DFT results

PBEsol gives SrBaAgBi (No. 216) a volume of 33.2 Å³ per atom.
SevenNet-0 (machine-learned potential) predicts that Na2Ga2OSe3 (C2) has a volume of 23.2 Å³ per atom.
r2SCAN predicts that ordered GaP₀.₅As₀.₂₅Sb₀.₂₅ (No. 82) (cell parameters taken from Al₄P₂AsSb) has a mean distance to the nearest neighbour of 2.423 Å and a mean distance from the Ga site to its 4 nearest neighbours of 2.469 Å.
PBEsol predicts that Ag₂SrGeCl₆ (No. 146) has a calculated band gap of 2.72 eV.